formula  system  method  mean Mg-C bond length [Å]  mean Mg-N bond length [Å]  mean bridged Mg-Mg distance [Å]  shortest intermolecular C-H contact [Å]  shortest intermolecular H-H contact [Å]  shortest intermolecular C-C contact [Å]
solid Mg2(NiPr2)2(tBu)2  molecular crystal, space group P21/c, 4 formula units per primitive cell  rev-vdW-DF2  2.169  2.113  2.915  2.87  2.30  3.57